Cu3Mg in P63/mmc | DFT (r2SCAN) | volume per atom 13.0 Å³ per atom
CrBa2O5 in C2/m | DFT (r2SCAN) (remark: elastically unstable) | mass density 4.65 g cm⁻³
TaTiS4 in C2/m | r2SCAN+rVV10 | bandwidth of hyperbolic dispersion 0.39 eV | average interband ε₂ between 800 and 2500 nm 5.5
AlLa2Ge in Amm2 | DFT (r2SCAN) | V_zz(Al) 1.63 ×10²¹ V/m² | asymmetry parameter of the electric field gradient at Al 0.76 | magnitude of e²qQ/h at the Al site 5.78 MHz | highest-frequency Al NQR line 1.59 MHz | V_zz(Ge) -3.80 ×10²¹ V/m² | asymmetry parameter of the electric field gradient at Ge 0.56
CuMg2Ca2P3 in P63/mmc | r2SCAN with spin–orbit coupling | valence-band spin splitting Δ_v 0.00 meV | valence-band spin-splitting constant 0.00 eV Å | conduction-band spin splitting 0.00 meV | spin-splitting coefficient α_CB 0.00 eV Å
Tc2HgYO8 in P-3m1 | r2SCAN+rVV10 | Bader volume averaged over Y sites 12.7 Å3 | Bader volume averaged over Hg sites 35.4 Å3 | Bader volume averaged over Tc sites 12.0 Å3 | Bader volume averaged over O sites 18.7 Å3
La2Au4AlSi3 in P-4m2 | DFT (r2SCAN) | average La Bader charge 1.61 e | average Au Bader charge -1.46 e | average Al Bader charge 1.74 e | average Si Bader charge 0.29 e
Sr4LaTi5O15 in C2/m | r2SCAN+U | saturation magnetisation μ_0M_s 0.036 T | spin polarisation at the Fermi level 57 %
MoRhPd2 in P4mm | DFT (r2SCAN) | N_4d(E_F) of Mo in states/(eV·Mo atom) 0.94 | N_4d(E_F) of Rh in states/(eV·Rh atom) 0.86 | N_4d(E_F) of Pd in states/(eV·Pd atom) 0.53
Au2AgCu in I4/mmm | DFT (r2SCAN) | 450 nm reflectance 43 % | 550 nm reflectance 65 % | 633 nm reflectance 82 % | 650 nm reflectance 86 %
cotunnite (lead chloride) | r2SCAN with spin–orbit coupling | valence-band spin splitting Δ_v 0.00 meV | valence-band spin-splitting constant 0.00 eV Å | conduction-band spin splitting 0.00 meV | spin-splitting coefficient α_CB 0.00 eV Å
PbRbIBr2 in P4/mbm | r2SCAN+rVV10 shifted to the HSE06 gap | static refractive index n(0) 2.13 | high-frequency dielectric constant 4.55 | n(589 nm) 2.38 | birefringence in the long-wavelength limit 0.261 | optical anisotropy Δn (589 nm) 0.590 | direct absorption edge (α = 1 μm⁻¹) 2.19 eV